dysprosium aluminum germanide Dy2Al3Ge4 [Cmce, orthorhombic] by r2SCAN meta-GGA (remark: metallic, and in good metals electrons carry most of the heat) => B/G 1.95, longitudinal elastic wave velocity (v_l) 4.57 km/s, transverse acoustic velocity 2.52 km/s, average elastic wave velocity v_m 2.81 km/s, Debye temperature θ_D 313 K, glass limit of κ_lat 0.75 W/m-K
Ti-Nb-Al compound TiNb3Al4 [Pmn21, orthorhombic] by r2SCAN meta-GGA (remark: metallic, and in good metals electrons carry most of the heat) => B/G 1.87, longitudinal elastic wave velocity (v_l) 6.75 km/s, transverse acoustic velocity 3.77 km/s, average elastic wave velocity v_m 4.20 km/s, Debye temperature θ_D 490 K, glass limit of κ_lat 1.2 W/m-K
ordered YGe0.5Si0.5 [Amm2, orthorhombic] by r2SCAN meta-GGA (remark: metallic, and in good metals electrons carry most of the heat) => B/G 1.35, longitudinal elastic wave velocity (v_l) 5.83 km/s, transverse acoustic velocity 3.56 km/s, average elastic wave velocity v_m 3.93 km/s, Debye temperature θ_D 416 K, glass limit of κ_lat 0.91 W/m-K
La-Y-Ru compound La2Y3Ru2 [C2/m, monoclinic] by r2SCAN meta-GGA (remark: metallic, and in good metals electrons carry most of the heat) => B/G 1.99, longitudinal elastic wave velocity (v_l) 3.51 km/s, transverse acoustic velocity 1.93 km/s, average elastic wave velocity v_m 2.15 km/s, Debye temperature θ_D 210 K, glass limit of κ_lat 0.44 W/m-K
Zn2Ge2AsP3 [C2] by r2SCAN meta-GGA => B/G 1.54, longitudinal elastic wave velocity (v_l) 5.79 km/s, transverse acoustic velocity 3.41 km/s, average elastic wave velocity v_m 3.78 km/s, Debye temperature θ_D 411 K, glass limit of κ_lat 0.94 W/m-K
iron indium fluoride FeInF6 [P-31c, trigonal] by r2SCAN+U => B/G 1.41, longitudinal elastic wave velocity (v_l) 4.41 km/s, transverse acoustic velocity 2.66 km/s, average elastic wave velocity v_m 2.94 km/s, Debye temperature θ_D 371 K, glass limit of κ_lat 0.97 W/m-K
calcium platinum silicide Ca3Pt6Si2 [Im-3m, cubic] by r2SCAN meta-GGA => B/G 2.10, longitudinal elastic wave velocity (v_l) 4.49 km/s, transverse acoustic velocity 2.42 km/s, average elastic wave velocity v_m 2.70 km/s, Debye temperature θ_D 303 K, glass limit of κ_lat 0.74 W/m-K
Mg2Bi3Sb3O14 [R-3m, rhombohedral] by r2SCAN meta-GGA => B/G 1.87, longitudinal elastic wave velocity (v_l) 6.14 km/s, transverse acoustic velocity 3.43 km/s, average elastic wave velocity v_m 3.81 km/s, Debye temperature θ_D 486 K, glass limit of κ_lat 1.3 W/m-K
Pt-Ni-Al compound Pt2NiAl [P4/mmm, tetragonal] by r2SCAN meta-GGA (remark: metallic, and in good metals electrons carry most of the heat) => B/G 2.13, longitudinal elastic wave velocity (v_l) 5.05 km/s, transverse acoustic velocity 2.71 km/s, average elastic wave velocity v_m 3.03 km/s, Debye temperature θ_D 378 K, glass limit of κ_lat 1.0 W/m-K
DyCo12B6 [R-3m] by r2SCAN meta-GGA (remark: metallic, and in good metals electrons carry most of the heat) => B/G 1.85, longitudinal elastic wave velocity (v_l) 6.68 km/s, transverse acoustic velocity 3.74 km/s, average elastic wave velocity v_m 4.17 km/s, Debye temperature θ_D 581 K, glass limit of κ_lat 1.7 W/m-K
barium silver tin antimonide BaAg2SnSb2 [P-3m1, trigonal] by r2SCAN+rVV10 (remark: metallic, and in good metals electrons carry most of the heat) => B/G 2.28, longitudinal elastic wave velocity (v_l) 3.30 km/s, transverse acoustic velocity 1.73 km/s, average elastic wave velocity v_m 1.94 km/s, Debye temperature θ_D 191 K, glass limit of κ_lat 0.41 W/m-K
Sr-Pd-Al compound Sr2PdAl6 [P-3m1, trigonal] by r2SCAN meta-GGA (remark: metallic, and in good metals electrons carry most of the heat) => B/G 2.44, longitudinal elastic wave velocity (v_l) 4.95 km/s, transverse acoustic velocity 2.55 km/s, average elastic wave velocity v_m 2.85 km/s, Debye temperature θ_D 307 K, glass limit of κ_lat 0.73 W/m-K